Calculated properties

* tetragonal SrPtH4 [I4/mcm]: DD-RSH-CAM with spin-orbit coupling calculated lowest direct band-to-band transition energy minus band gap in DD-RSH-CAM 0.48 eV
* orthorhombic calcium metagermanate perovskite: DD-RSH-CAM with spin-orbit coupling calculated lowest direct band-to-band transition energy minus band gap in DD-RSH-CAM 0.07 eV
* 2H-molybdenum ditelluride [P6_3/mmc]: DD-RSH-CAM with spin-orbit coupling calculated lowest direct band-to-band transition energy minus band gap in DD-RSH-CAM 0.15 eV
* SrZnTaN3 [Cc]: DD-RSH-CAM with spin-orbit coupling calculated lowest direct band-to-band transition energy minus band gap in DD-RSH-CAM 0.25 eV
* HgAu2O4 [I41/a]: DD-RSH-CAM with spin-orbit coupling calculated lowest direct band-to-band transition energy minus band gap in DD-RSH-CAM 0.00 eV
* tetragonal PbTiO3 [P4mm]: DD-RSH-CAM with spin-orbit coupling calculated lowest direct band-to-band transition energy minus band gap in DD-RSH-CAM 0.37 eV
* GaAl3Sb4 [I-42m]: DD-RSH-CAM with spin-orbit coupling calculated lowest direct band-to-band transition energy minus band gap in DD-RSH-CAM 0.17 eV
* orthorhombic RbKPt [Pnma]: DD-RSH-CAM with spin-orbit coupling calculated lowest direct band-to-band transition energy minus band gap in DD-RSH-CAM 0.00 eV
* monoclinic ZnB4S7 [C2]: DD-RSH-CAM with spin-orbit coupling calculated lowest direct band-to-band transition energy minus band gap in DD-RSH-CAM 0.17 eV
* orthorhombic SiOSe [I2_12_12_1]: DD-RSH-CAM with spin-orbit coupling calculated lowest direct band-to-band transition energy minus band gap in DD-RSH-CAM 0.16 eV
* orthorhombic beryllium selenate (BeSeO4) [C222_1]: DD-RSH-CAM with spin-orbit coupling calculated lowest direct band-to-band transition energy minus band gap in DD-RSH-CAM 0.00 eV
* magnesium metasilicate post-perovskite [Cmcm]: DD-RSH-CAM calculated lowest direct band-to-band transition energy minus band gap in DD-RSH-CAM 0.00 eV
* triclinic CsLaIn4I8 [P1]: DD-RSH-CAM with spin-orbit coupling calculated lowest direct band-to-band transition energy minus band gap in DD-RSH-CAM 0.14 eV
* tetragonal InGaAl2Sb4 [P-42m]: DD-RSH-CAM with spin-orbit coupling calculated lowest direct band-to-band transition energy minus band gap in DD-RSH-CAM 0.17 eV
* MgAl3ZrN5 [R3m]: DD-RSH-CAM with spin-orbit coupling calculated lowest direct band-to-band transition energy minus band gap in DD-RSH-CAM 0.70 eV
* cubic K6MgBr6Cl2 [Fm-3m]: DD-RSH-CAM with spin-orbit coupling calculated lowest direct band-to-band transition energy minus band gap in DD-RSH-CAM 0.00 eV
* Ag2In2SeS3 [C2]: DD-RSH-CAM with spin-orbit coupling calculated lowest direct band-to-band transition energy minus band gap in DD-RSH-CAM 0.00 eV
* orthorhombic Ga3AsS3 [Pmn2_1]: DD-RSH-CAM with spin-orbit coupling calculated lowest direct band-to-band transition energy minus band gap in DD-RSH-CAM 0.00 eV
* monoclinic CsGaTe2 [C2/m]: DD-RSH-CAM with spin-orbit coupling calculated lowest direct band-to-band transition energy minus band gap in DD-RSH-CAM 0.49 eV
* Ba2Sc2O5 [Pbam]: DD-RSH-CAM with spin-orbit coupling calculated lowest direct band-to-band transition energy minus band gap in DD-RSH-CAM 0.14 eV
* stannite CuZn2GaSe4: DD-RSH-CAM with spin-orbit coupling calculated lowest direct band-to-band transition energy minus band gap in DD-RSH-CAM 0.00 eV
* hexagonal Be5O2N2 [P6_3/mmc]: DD-RSH-CAM calculated lowest direct band-to-band transition energy minus band gap in DD-RSH-CAM 0.54 eV
* HfSnO4 [Pc]: DD-RSH-CAM with spin-orbit coupling calculated lowest direct band-to-band transition energy minus band gap in DD-RSH-CAM 0.08 eV